Computed values

Task: estimate the PBE result for Cu₂TiHfGe₂ (I4mm, No. 107).
Answer: DOS within ~0.2 eV of EF 0.327 states/eV per atom

Task: estimate the PET-OMAD-S+D3(BJ) (machine-learned potential) result for an Al₄P₂AsSb(010) slab (Cm, No. 8) (4.1 Å film).
Answer: surface energy γ 0.90 J/m^2

Q: What does r2SCAN give for tungstic oxide (P-42₁m, No. 113)?
A: The unit cell dimension a is 7.590 Å and the c lattice constant is 3.894 Å.

Task: estimate the PBE result for the (100) surface of YCo2Ge2 (I4/mmm) (3.9 Å film).
Answer: E_vac − EF 4.02 eV

Task: estimate the r2SCAN result for CsKY2Cd2N4 (I-42m).
Answer: cell volume per atom 23.8 Å3/atom

Q: What does PBE give for the neutral Co vacancy in B2 FeCo (Pm-3m, No. 221) (32-atom cell)?
A: The DOS within ~0.4 eV of EF is 0.614 states/eV per atom, the electron spin polarization in an energy window around EF is -52.59 %, the net spin magnetic moment per cell is 71.33 μ_B and the maximum local spin moment is 2.910 μ_B.

Task: estimate the PBEsol result for a neutral native Ga interstitial in AlGaN₂ (P3m1, No. 156) (36-atom cell).
Answer: net spin magnetic moment per cell 1 μ_B and maximum local spin moment 0.186 μ_B

Task: estimate the HSE06@PBE result for a KO₃Cl(100) slab (Pnma, No. 62) (20.7 Å film).
Answer: E_vac − E_VBM 7.64 eV